Calculated properties

[GW (G0W0@r2SCAN)] MgZn7O8 (P3m1): spectral weight of the quasiparticle peak at the VBM = 0.76, Z_CBM = 0.83
[GW (G0W0@r2SCAN)] tetragonal InCu2O4 (No. 88): spectral weight of the quasiparticle peak at the VBM = 0.66, Z_CBM = 0.66
[GW (G0W0@r2SCAN)] InGa7O12 (P-1): spectral weight of the quasiparticle peak at the VBM = 0.78, Z_CBM = 0.84, theoretical band-gap energy (incl. SOC) = 4.60 eV
[GW (G0W0@HSE06)] stannite Cu2CdSnS4 (I-42m): spectral weight of the quasiparticle peak at the VBM = 0.74, Z_CBM = 0.80
[GW (G0W0@HSE06)] orthorhombic SnCdCu2Se2S2 (No. 42): spectral weight of the quasiparticle peak at the VBM = 0.74, Z_CBM = 0.79
[GW (G0W0@r2SCAN)] orthorhombic Cd2MgO3 (No. 36): spectral weight of the quasiparticle peak at the VBM = 0.73, Z_CBM = 0.81, theoretical band-gap energy (incl. SOC) = 2.54 eV, theoretical smallest same-k valence-to-conduction gap with SOC = 2.54 eV
[GW (G0W0@r2SCAN)] hexagonal NiCaO3 (No. 186): spectral weight of the quasiparticle peak at the VBM = 0.68, Z_CBM = 0.69
[GW (G0W0@r2SCAN)] tetragonal BeCu2SiTe4 (No. 121): spectral weight of the quasiparticle peak at the VBM = 0.73, Z_CBM = 0.76
[GW (G0W0@HSE06)] Cu2CdSnSe3S (Cm): spectral weight of the quasiparticle peak at the VBM = 0.73, Z_CBM = 0.77